Simulation summary

Q: What does AM05 give for CdMgSSe (P3m1)?
A: The theoretical largest gap near E$_{F}$ is 1.456 eV and the theoretical HOMO-LUMO energy gap ΔE$_{HL}$ is 1.456 eV.

Q: What does hybrid DFT (HSE06) give for Cd$_\text{Mn}$ in orthorhombic perovskite MnKF$_{3}$ (Pnma) (substituted fraction x = 1/8) (remark: not the ground state; doubtful: two programs disagree under PBEsol)?
A: The theoretical largest gap near E$_{F}$ is 3.675 eV and the theoretical HOMO-LUMO energy gap ΔE$_{HL}$ is 3.675 eV.

Q: What does DFT (r2SCAN) give for Te$_\text{P}$ (site 3 of 6) in AlGa$_{3}$P$_{3}$As (Pmm2) (substituted fraction x = 1/12)?
A: The theoretical largest gap near E$_{F}$ is 1.004 eV and the theoretical HOMO-LUMO energy gap ΔE$_{HL}$ is 0.000 eV.

Q: What does GW (G₀W₀@r2SCAN) give for Zr$_\text{Bi}$ in tetragonal scheelite VBiO$_{4}$ (substituted fraction x = 1/4)?
A: The theoretical largest gap near E$_{F}$ is 1.981 eV and the theoretical HOMO-LUMO energy gap ΔE$_{HL}$ is 1.030 eV.

Task: estimate the hybrid DFT (HSE06) result for Ga$_{2}$CuAsSe$_{2}$ (I$\bar{4}$m2).
Answer: theoretical largest gap near E$_{F}$ 0.907 eV and theoretical HOMO-LUMO energy gap ΔE$_{HL}$ 0.907 eV

Task: estimate the r2SCAN+D3(BJ) result for F$_\text{O}$ in rhombohedral YOCl (substituted fraction x = 1/8).
Answer: theoretical largest gap near E$_{F}$ 3.821 eV and theoretical HOMO-LUMO energy gap ΔE$_{HL}$ 0.911 eV

Q: What does RS-DDH give for monoclinic In₂TlCsI₄ (P2/m, no. 10)?
A: The theoretical largest gap near E$_{F}$ is 3.104 eV and the theoretical HOMO-LUMO energy gap ΔE$_{HL}$ is 3.104 eV.

Q: What does sX-LDA give for a neutral H interstitial in K2MgC2O6 (R-3m) (33-atom cell) (remark: doubtful)?
A: The theoretical largest gap near E$_{F}$ is 3.021 eV.

Task: estimate the WC result for Zn$_{2}$CdSe$_{2}$Te (Cm).
Answer: theoretical largest gap near E$_{F}$ 0.706 eV and theoretical HOMO-LUMO energy gap ΔE$_{HL}$ 0.706 eV

Q: What does r2SCANh give for AgTeO$_{3}$ (P2$_{1}$/m)?
A: The theoretical largest gap near E$_{F}$ is 2.591 eV and the theoretical HOMO-LUMO energy gap ΔE$_{HL}$ is 2.591 eV.

Q: What does DD-PBE0 give for ordered Cd$_{0.5}$Zn$_{0.5}$I$_{2}$ (P$\bar{4}$m2)?
A: The theoretical largest gap near E$_{F}$ is 3.860 eV and the theoretical HOMO-LUMO energy gap ΔE$_{HL}$ is 3.860 eV.

Q: What does DFT (PBEsol) give for In substituting for Ge (site 1 of 2) in GeS2 (Fdd2) (1 in 12) (remark: doubtful: the moment doesn't fit the electron count, so bands are partly filled on this k-mesh)?
A: The theoretical largest gap near E$_{F}$ is 2.178 eV and the theoretical HOMO-LUMO energy gap ΔE$_{HL}$ is 0.000 eV.
As measured, undoped GeS2 (phase not stated) has a band gap of 3.4 eV.

Q: What does WC give for Sn2Si4C5Ge (P2)?
A: The theoretical largest gap near E$_{F}$ is 0.357 eV and the theoretical HOMO-LUMO energy gap ΔE$_{HL}$ is 0.357 eV.

Task: estimate the optB88-vdW result for CdI2-type SiS2 (P-3m1).
Answer: theoretical largest gap near E$_{F}$ 1.387 eV and theoretical HOMO-LUMO energy gap ΔE$_{HL}$ 1.387 eV

Q: What does mBJ give for AlZnSiN$_{3}$ (P1)?
A: The theoretical largest gap near E$_{F}$ is 4.474 eV and the theoretical HOMO-LUMO energy gap ΔE$_{HL}$ is 4.474 eV.

Task: estimate the TASK result for Ir substituting for Se (site 1 of 2) in gamma-InSe (R3m) (7.14% Ir).
Answer: theoretical largest gap near E$_{F}$ 1.370 eV and theoretical HOMO-LUMO energy gap ΔE$_{HL}$ 0.000 eV
In the lab, undoped InSe (rhombohedral, R3m) shows a band gap of 1.32 eV (indirect).